First-principles data

DFT (r2SCAN) run on amorphous GaZnO_x (Ga/Zn = 5/1), O atom (bonded to 3 Ga and 1 Zn; 3.44 Å from the defect) at an O vacancy holding two H (charge 0; as two H on metals; the missing O was bonded to 3 Ga; nearest metals Ga at 1.8 Å, Ga at 2.1 Å, Ga at 2.2 Å, Ga at 3.1 Å and Zn at 3.4 Å) (remark: not checked against measurements; a learned potential made the glass; with the core hole its sign may differ) finished: O 1s binding energy shift in the initial-state approximation, relative to the O mean in the pristine film = 0.48 eV, change in the atom's initial-state O 1s binding energy on introducing the defect = 0.05 eV
DFT (r2SCAN) run on amorphous In-Ga-Zn-O (In:Ga:Zn = 2:1:1), O atom (bonded to 1 In, 2 Ga and 1 Zn; 3.10 Å from the defect) at an O vacancy with one H 2.1 Å away (charge -1; as H on metal; the missing O was bonded to 2 Ga and 1 Zn; the metals nearest to the vacant site are Ga at 1.6 Å, Zn at 1.9 Å, Ga at 1.9 Å, Ga at 2.7 Å and Zn at 3.4 Å) (remark: not checked against measurements; a learned potential made the glass; it may ionize in a larger cell; metals trap two of the electrons, and in HSE06 such forms are almost never as stable as charge +1; without the cell's charged background, about 0.2 eV higher per unit of positive charge; with the core hole its sign may differ) finished: O 1s binding energy shift in the initial-state approximation, relative to the O mean in the pristine film = 0.74 eV, change in the atom's initial-state O 1s binding energy on introducing the defect = -0.01 eV
DFT (r2SCAN) run on amorphous GaZnO_x (Ga/Zn = 1/1), O atom (bonded to 3 Ga; 3.35 Å from the defect) at an O vacancy holding one H (charge +1; as H on metal; the missing O was bonded to 2 Ga and 1 Zn; nearest metals Ga at 1.8 Å, Ga at 2.7 Å, Zn at 3.0 Å, Zn at 3.5 Å and Ga at 3.6 Å) (remark: not checked against measurements; a learned potential made the glass; without the cell's charged background, about 0.2 eV higher per unit of positive charge; with the core hole its sign may differ) finished: O 1s binding energy shift in the initial-state approximation, relative to the O mean in the pristine film = 0.73 eV, change in the atom's initial-state O 1s binding energy on introducing the defect = 0.34 eV
DFT (r2SCAN) run on amorphous In-Ga-Zn-O (In:Ga:Zn = 10:1:1), O atom (bonded to 3 In; 2.80 Å from the defect) at an O vacancy holding two H (charge 0; as two H on metals; the missing O was bonded to 2 Ga and 1 Zn; nearest metals Ga at 1.6 Å, Ga at 2.1 Å, Zn at 2.1 Å, Ga at 3.2 Å and In at 3.5 Å) (remark: not checked against measurements; a learned potential made the glass; includes a lasting rearrangement of the glass; with the core hole its sign may differ) finished: O 1s binding energy shift in the initial-state approximation, relative to the O mean in the pristine film = -0.37 eV, change in the atom's initial-state O 1s binding energy on introducing the defect = 0.20 eV
DFT (r2SCAN) run on In2O3 in the amorphous state, O atom (bonded to 3 In; 3.79 Å from the defect) at interstitial H (charge -1; as a hydroxyl; nearest metals In at 2.5 Å, In at 2.6 Å, In at 2.8 Å, In at 2.8 Å and In at 3.0 Å) (remark: not checked against measurements; a learned potential made the glass; it may ionize in a larger cell; metals trap two of the electrons, and in HSE06 such forms are almost never as stable as charge +1; includes a lasting rearrangement of the glass; without the cell's charged background, about 0.2 eV higher per unit of positive charge; with the core hole its sign may differ) finished: O 1s binding energy shift in the initial-state approximation, relative to the O mean in the pristine film = -0.41 eV, change in the atom's initial-state O 1s binding energy on introducing the defect = 0.18 eV
DFT (r2SCAN) run on amorphous InZnO_x (In/Zn = 1/1), O atom (bonded to 3 In and 1 Zn; 3.05 Å from the defect) at an O vacancy holding one H (charge +1; as H on metal; the missing O was bonded to 2 In and 2 Zn; nearest metals Zn at 1.9 Å, In at 2.1 Å, Zn at 2.6 Å, In at 3.0 Å and In at 3.6 Å) (remark: not checked against measurements; a learned potential made the glass; without the cell's charged background, about 0.2 eV higher per unit of positive charge; with the core hole its sign may differ) finished: O 1s binding energy shift in the initial-state approximation, relative to the O mean in the pristine film = 0.19 eV, change in the atom's initial-state O 1s binding energy on introducing the defect = -0.15 eV
DFT (r2SCAN) run on amorphous In-Ga-Zn oxide (In:Ga:Zn = 2:1:3), O atom (bonded to 3 In and 1 Zn; 3.86 Å from the defect) at an O vacancy (charge 0; the missing O was bonded to 2 In and 2 Zn; nearest metals In at 1.3 Å, Zn at 2.1 Å, In at 2.4 Å, Zn at 3.1 Å and Zn at 3.1 Å) (remark: not checked against measurements; a learned potential made the glass; with the core hole its sign may differ) finished: O 1s binding energy shift in the initial-state approximation, relative to the O mean in the pristine film = 0.08 eV, change in the atom's initial-state O 1s binding energy on introducing the defect = 0.12 eV
DFT (r2SCAN) run on amorphous In-Ga-Zn oxide (In:Ga:Zn = 3:1:1), O atom (bonded to 1 In and 2 Ga; 3.42 Å from the defect) at an O vacancy holding one H (charge +1; as H on metal; the missing O was bonded to 3 In and 1 Zn; nearest metals In at 2.1 Å, In at 2.2 Å, Zn at 2.2 Å, In at 2.4 Å and Ga at 2.9 Å) (remark: not checked against measurements; a learned potential made the glass; without the cell's charged background, about 0.2 eV higher per unit of positive charge; with the core hole its sign may differ) finished: O 1s binding energy shift in the initial-state approximation, relative to the O mean in the pristine film = -0.04 eV, change in the atom's initial-state O 1s binding energy on introducing the defect = 0.05 eV
DFT (r2SCAN) run on amorphous InZnO_x (In/Zn = 1/2), O atom (bonded to 4 Zn; 3.79 Å from the defect) at an O vacancy (charge 0; the missing O was bonded to 1 In and 3 Zn; nearest metals Zn at 1.6 Å, In at 1.6 Å, Zn at 2.2 Å, Zn at 2.8 Å and In at 3.3 Å) (remark: not checked against measurements; a learned potential made the glass; it may ionize in a larger cell; with the core hole its sign may differ) finished: O 1s binding energy shift in the initial-state approximation, relative to the O mean in the pristine film = -0.25 eV, change in the atom's initial-state O 1s binding energy on introducing the defect = 0.00 eV
DFT (r2SCAN) run on amorphous GaZnO_x (Ga/Zn = 2/1), O atom (bonded to 2 Ga and 2 Zn; 3.68 Å from the defect) at an O vacancy holding one H (charge +1; as H on metal; the missing O was bonded to 2 Ga and 1 Zn; nearest metals Zn at 1.9 Å, Ga at 2.0 Å, Ga at 2.5 Å, Ga at 3.1 Å and Ga at 3.2 Å) (remark: not checked against measurements; a learned potential made the glass; without the cell's charged background, about 0.2 eV higher per unit of positive charge; with the core hole its sign may differ) finished: O 1s binding energy shift in the initial-state approximation, relative to the O mean in the pristine film = 0.54 eV, change in the atom's initial-state O 1s binding energy on introducing the defect = 0.21 eV
DFT (r2SCAN) run on amorphous In-Ga-Zn oxide (In:Ga:Zn = 1:1:2), O atom (bonded to 1 In and 2 Zn; 3.14 Å from the defect) at interstitial H (charge +1; as a hydroxyl; nearest metals Ga at 2.5 Å, In at 2.7 Å, Zn at 2.7 Å, Zn at 2.7 Å and Zn at 2.9 Å) (remark: not checked against measurements; a learned potential made the glass; without the cell's charged background, about 0.2 eV higher per unit of positive charge; with the core hole its sign may differ) finished: O 1s binding energy shift in the initial-state approximation, relative to the O mean in the pristine film = -0.52 eV, change in the atom's initial-state O 1s binding energy on introducing the defect = 0.09 eV
DFT (r2SCAN) run on amorphous In-Ga-Zn-O (In:Ga:Zn = 4:1:1), O atom (bonded to 2 In and 1 Ga; 3.32 Å from the defect) at an O vacancy (charge 0; the missing O was bonded to 4 In; nearest metals In at 1.6 Å, In at 1.9 Å, In at 2.0 Å, In at 2.7 Å and In at 3.6 Å) (remark: not checked against measurements; a learned potential made the glass; with the core hole its sign may differ) finished: O 1s binding energy shift in the initial-state approximation, relative to the O mean in the pristine film = 0.05 eV, change in the atom's initial-state O 1s binding energy on introducing the defect = 0.05 eV
DFT (r2SCAN) run on amorphous In-Ga-Zn-O (In:Ga:Zn = 1:2:1), O atom (bonded to 1 In and 2 Ga; 2.70 Å from the defect) at an O vacancy holding two H (charge +2; as one H on metal and a hydroxyl; the missing O was bonded to 2 Ga and 1 Zn; nearest metals Ga at 1.6 Å, Zn at 2.7 Å, Ga at 2.8 Å, Ga at 2.8 Å and Ga at 3.1 Å) (remark: not checked against measurements; a learned potential made the glass; without the cell's charged background, about 0.2 eV higher per unit of positive charge; with the core hole its sign may differ) finished: O 1s binding energy shift in the initial-state approximation, relative to the O mean in the pristine film = 0.43 eV, change in the atom's initial-state O 1s binding energy on introducing the defect = 0.44 eV
DFT (r2SCAN) run on amorphous InZnO_x (In/Zn = 5/1), O atom (bonded to 3 In and 1 Zn; 3.83 Å from the defect) at interstitial H (charge +1; as a hydroxyl; nearest metals In at 2.6 Å, In at 2.8 Å, In at 2.9 Å, In at 2.9 Å and In at 3.1 Å) (remark: not checked against measurements; a learned potential made the glass; without the cell's charged background, about 0.2 eV higher per unit of positive charge; with the core hole its sign may differ) finished: O 1s binding energy shift in the initial-state approximation, relative to the O mean in the pristine film = 0.13 eV, change in the atom's initial-state O 1s binding energy on introducing the defect = 0.03 eV
DFT (r2SCAN) run on amorphous Ga2O3, O atom (bonded to 3 Ga; 2.70 Å from the defect) (the higher in shift of 2 such) at interstitial H (charge -1; as H on metal; nearest metals Ga at 1.6 Å, Ga at 2.0 Å, Ga at 2.7 Å, Ga at 2.9 Å and Ga at 2.9 Å) (remark: not checked against measurements; a learned potential made the glass; usually not the lowest form at this charge; without the cell's charged background, about 0.2 eV higher per unit of positive charge; with the core hole its sign may differ) finished: O 1s binding energy shift in the initial-state approximation, relative to the O mean in the pristine film = -0.06 eV, change in the atom's initial-state O 1s binding energy on introducing the defect = -0.19 eV
DFT (r2SCAN) run on amorphous GaZnO_x (Ga/Zn = 1/5), O atom (bonded to 4 Zn; 3.34 Å from the defect) at an O vacancy holding two H (charge 0; as two H on metals; the missing O was bonded to 4 Zn; nearest metals Zn at 1.6 Å, Zn at 2.1 Å, Zn at 2.1 Å, Zn at 2.7 Å and Zn at 3.5 Å) (remark: not checked against measurements; a learned potential made the glass; includes a lasting rearrangement of the glass; with the core hole its sign may differ) finished: O 1s binding energy shift in the initial-state approximation, relative to the O mean in the pristine film = 0.16 eV, change in the atom's initial-state O 1s binding energy on introducing the defect = 0.11 eV